Simulation summary

| compound | space group | system | functional | remark | result |
|---|---|---|---|---|---|
| heavily aluminum-doped ZnO (P63mc, 6.25% of the zinc replaced, 2.6×10²¹ dopant atoms/cm³) | - | periodic array of neutral dopants, at the undoped r2SCAN lattice, no spin-orbit coupling | r²SCAN | the same calculation in HSE06 missed its lab check | calculated energy gap change due to doping, between the band edges of host character -0.078 eV |
| the gas-phase dissociative ionization e⁻ + ZrCl3(NEtMe) → ZrCl2(NEtMe) + Cl⁺ + 2 e⁻ | - | - | r²SCAN-D4//ωB97X-D3(BJ) | not checked against measurements | thermochemical onset at 0 K 18.07 eV |
| a free-standing (101) film of 5 cation layers cut from tetragonal (P42/nmc) ZrO2 | - | indexed on a 3.6 × 3.6 × 5.2 Å cell, with 4 × (O replaced by NH) on each face per 45 Å² cell | r²SCAN+rVV10 | not checked against measurements | average surface M–O_3c bond length 2.18 angstrom; average Bader charge on surface O atoms bonded to 3 cations -1.35 e; average surface M–O_4c bond length 2.25 angstrom; average Bader charge on surface O atoms bonded to 4 cations -1.36 e |
| the gas-phase reaction GeCl3(OPh) → GeCl3 + OPh | - | - | a collision-limit estimate on CCSD(T)//PBE0-D3(BJ) | not checked against measurements | log10(k∞,max/s⁻¹) at 200 °C -12.6; log10(k∞,max/s⁻¹) at 300 °C -6.9; log10(k∞,max/s⁻¹) at 400 °C -2.9 |
| a free-standing (100) film of 6 cation layers cut from rock salt (Fm-3m) GaN | - | bare | r²SCAN+rVV10 | not checked against measurements | specific surface energy (mean of both faces) 1.40 J m-2; energy relative to bulk wurtzite (P63mc) 1127.0 meV per cation; energy of the crystal that it was cut from relative to the bulk wurtzite (P63mc) phase 867.8 meV per cation; magnitude of the vacuum-level offset between the two faces 0.00 eV |
| 4H-SiC | - | Nb-for-Si substitution, on the quasi-cubic site of Si, net spin 1 μB at charge 0 and 2 μB at charge -1 | HSE | such values missed their lab check | emission FWHM at 0 K for hole capture in charge state -1 0.33 eV |
| the reaction cyclo[CH2CH2CH2CH2CH2]* → cyclo[CH2CH2CH2CH2CH]* + H* on Al/Sc-terminated Al3Sc(111) | - | - | harmonic transition-state theory on RPBE//rev-vdW-DF2 | the reactant is unbound in this method, so this means little | 200 °C forward rate constant, log10(k/s⁻¹) -1.4; 300 °C forward rate constant, log10(k/s⁻¹) 1.0; 400 °C forward rate constant, log10(k/s⁻¹) 2.7 |
| amorphous HfO2 with 6.7 OH groups/nm² | - | O atom (bonded to H and C, and to Hf of the surface; donating an H bond to O) of intact adsorbed BuOH, coverage 0.84 per nm² | HSE06 ΔSCF on r²SCAN+rVV10 geometries | not checked against measurements; one small patch, and a learned potential made the glass | core-level O 1s binding-energy shift (relative to O bonded to H and C in gaseous BuOH) -1.13 eV |
| isolated neutral F–Sc atom pair | - | lowest electronic state found | scalar-relativistic r²SCAN | - | E(next) − E(lowest) for the electron configurations found at R = 0.35 Å 0.87 eV; E(next) − E(lowest) for the electron configurations found at R = 0.4 Å 0.64 eV; E(next) − E(lowest) for the electron configurations found at R = 0.5 Å 0.04 eV; E(next) − E(lowest) for the electron configurations found at R = 0.6 Å 0.03 eV; E(next) − E(lowest) for the electron configurations found at R = 0.7 Å 0.62 eV; E(next) − E(lowest) for the electron configurations found at R = 0.8 Å 0.62 eV |
| wurtzite ZnO | P6_3mc | Sn-for-Zn substitution next to a Li-for-Zn substitution, charge +1, atom: Sn with 5 O at 1.97 to 2.15 Å, part of the defect | PBEsol ΔSCF on r²SCAN geometries | such values missed their lab check, which had only other elements | Sn 3d core-level binding energy shift relative to substitutional Sn on the Zn site in charge state +2 -0.90 eV |
| the gas-phase ion-pair formation e⁻ + SiMe3(dmae) → SiMe2(dmae)⁺ + CH3⁻ + e⁻ | - | dmae: 2-dimethylaminoethoxo | B2GP-PLYP-D3(BJ)//ωB97X-D3(BJ) | not checked against measurements | thermochemical onset at 0 K 7.65 eV |
| benzotriazole adsorbed on amorphous SiO2 with 4.1 Si-CH3 per nm² | - | coverage 0.69 per nm², intact | RPBE-D3//r²SCAN+rVV10 | not checked against measurements; one small patch, and a learned potential made the glass | energy of adsorption, negative when adsorption is favorable -0.74 eV |
| Ru(0001) surface carrying 11.9 adsorbed nitrogen atoms per nm², with no termination before adsorption | - | 0.76 nm² cell | r²SCAN+rVV10 | a rebuilt layer, which a real surface needn't reach | mean Bader charge per added nitrogen atom bonded to 3 Ru -0.84 e; d(N-Ru), mean for added N bonded to 3 Ru 1.923 angstrom |
| reactant complex of the gas-phase protolysis NiCp2 + HCOOH → Ni(HCOO)Cp + CpH | - | triplet | ωB97X-D3(BJ) | - | r_Ni–C (bond cleaved in the reaction) 2.19 angstrom; MBO of the Ni–C bond that breaks in the reaction 1.92; r_H–O (bond cleaved in the reaction) 0.98 angstrom; MBO of the H–O bond that breaks in the reaction 0.90; Ni–O distance (bond formed in the reaction) 3.71 angstrom; Ni-O Mayer bond order (bond formed by the reaction) 0.00 |
| Σ13 (510)[001] STGB in CsCl-type RhAl | - | - | r²SCAN | - | distance from the centre of the largest interstitial void to the nearest atomic nucleus 2.28 angstrom |
| Si–O bond hydrolysis of Si(CH3)3-OCH2CH3 in water | - | 3 further explicit waters, in pure water, direct path with no adduct | PBE0-D3(BJ)/SMD//B3LYP-D4 | this method missed its lab check | maximum Gibbs energy rise from the reactants or any minimum to a later transition state at 25 °C 143.3 kJ mol⁻¹; log10 of the per-bond transition state theory rate in s⁻¹ at 25 °C in pure H2O -12.3 |
| hydrogen-passivated Si(100)-2×1 surface with a single H on every dimer atom | - | Ru atom (in C5H5Ru; bonded to 5 C, and to 3 Si of the surface) of the adsorbed product of the step Si-H* + RuCp2 → Si-Ru(C5H5)* + CpH, coverage 0.85 per nm² | r²SCAN+rVV10 | the product may have lower forms | smallest bond length d(Ru–C) 2.15 angstrom; longest Ru–C bond length 2.24 angstrom; closest Ru–Si contact distance to the surface 2.37 angstrom; longest Ru–Si bond length to the surface 2.46 angstrom; vertical distance above the highest heavy atom of the adsorbate-free surface 1.2 angstrom |
| N dopant at the O site of amorphous In-Ga-O with cation ratio In:Ga = 2:1 | - | at an O site originally bonded to Ga at 1.92 Å, Ga at 1.93 Å, In at 2.12 Å, In at 2.17 Å | HISS | a learned potential made the glass; not checked against measurements, and a related check on crystals missed; a single hole may be bound too weakly; one site in one model | transition level ε(+1/0) measured down from the CBM 0.91 eV; transition level ε(0/−1) measured down from the CBM 1.65 eV; transition level ε(+1/0) measured from the VBM 2.57 eV; transition level ε(0/−1) measured from the VBM 1.82 eV |
| Σ3 (112)[1-10] symmetric tilt CSL boundary in CsCl-type NiAl with Al substituted by Ni | - | one antisite atom per 0.80 nm² | r²SCAN | not checked against measurements | lowest segregation energy, referenced to a substitutional site in bulk NiAl (negative values favour segregation) -0.44 eV |
| Co adatom on free-standing 1L 1H-MoSe2 with one top-face Se atom exchanged for O | - | - | HSE06+rVV10 on r²SCAN+rVV10 geometries | the same calculation in r2SCAN+rVV10 missed its lab check | E_ads at the most favorable site, referenced to the isolated atom, positive for binding 1.51 eV; transition-state energy for penetration relative to the free atom 0.41 eV; ΔE at the most stable site, relative to an adatom on the defect-free sheet -0.39 eV; ΔETS for passing through the sheet (ref. adatom on pristine sheet) 1.53 eV |
| CH2-bridged OSG (SiCOH) with CH2 at 25% of the bridging sites (modeled as Si32C16O48H32) | - | reaction Si-O + H2 → Si-H + H-O of one molecule with one Si-O bond, at one 1.63 Å bond picked as typical, with the attacked Si bonded to 4 O, and the leaving O to 2 Si at an angle of 144° to the bond | r²SCAN on r²SCAN+rVV10 geometries | not checked against measurements; the glass is a bond-switching model | insertion energy of the intact molecule from the gas phase to a site beside the bond in the empty glass -0.03 eV |
| H atom loss from gaseous AlH2I to form AlHI | - | - | CCSD(T)//ωB97X-D3(BJ) | not checked against measurements | bond dissociation energy at 0 K 3.50 eV |
| Cu_i in amorphous ZrO2 | - | Fermi level at mid-gap | PBEsol on r²SCAN geometries | not checked against measurements; a learned potential made the glass | energetically favoured charge state 1 e |
| Mg at the Cu/TiN coincidence phase boundary with (111) planes facing each other and N-terminated TiN | - | substituting for Cu 0.5 Å from the interface plane, one solute atom per 0.66 nm², matched at 4:3 surface cells, rotated by 30°, TiN strained by -2.4% and -2.4% | r²SCAN | not checked against measurements; an idealized interface, with no sites tried inside the TiN; the two sides sheared, so it depends on the coverage | segregation energy relative to a substitutional site in bulk Cu (negative = favorable segregation) -1.10 eV |